InGaZnO4 (space group P2/m), Hf on In's site next to a vacancy of Ga, with its cations ordered, on the In site with 6 O neighbours at a mean 2.19 Å, net spin 1 μB at charge -1 and 0 μB at charge -2 by HISS + one-dimensional multiphonon theory with HSE06 coupling (remark: from an extrapolated curve; such values missed their lab check badly, and real capture can be far faster) -> hole capture cross-section σp at 300 K via direct multiphonon emission, defect charge q = -2 before capture 4.8e-15 cm²
sapphire (Al₂O₃), point defect Na_Al, net spin 1 μB at charge -1 and 0 μB at charge -2 by HISS + one-dimensional multiphonon theory with HSE06 coupling (remark: the carrier changes its orbital on the way; from an extrapolated curve; near or past the s-wave limit, so it only shows fast capture; such values missed their lab check badly, and real capture can be far faster) -> hole capture cross-section σp at 300 K via direct multiphonon emission, defect charge q = -2 before capture 3e-13 cm²
wurtzite ZnO (space group P63mc), Te on O's site, net spin 0 μB at charge +2 and 1 μB at charge +1 by HISS + one-dimensional multiphonon theory with HSE06 coupling (remark: a lower electronic state was found; one vibration describes it poorly; the carrier changes its orbital on the way; other routes probably dominate; such values missed their lab check badly, and real capture can be far faster) -> electron capture cross section by direct multiphonon emission at 300 K for the defect in charge state +2 1.2e-15 cm²
wurtzite GaN (space group P6₃mc), Vac_N-As_N associate, net spin 1 μB at charge +2 and 0 μB at charge +1 by HSE06 + one-dimensional multiphonon theory (remark: one charge is never the lowest (negative U); other routes probably dominate; such values missed their lab check badly, and real capture can be far faster) -> electron capture cross section by direct multiphonon emission at 300 K for the defect in charge state +2 4.6e-24 cm², electron capture cross section by direct multiphonon emission at 450 K for the defect in charge state +2 3.7e-22 cm², nonradiative electron capture coefficient at 300 K, direct multiphonon emission, for a center initially in charge state +2 1.2e-16 cm³/s, apparent activation energy for thermally activated electron capture, from σn(T) near 300 K, capture at charge +2 0.26 eV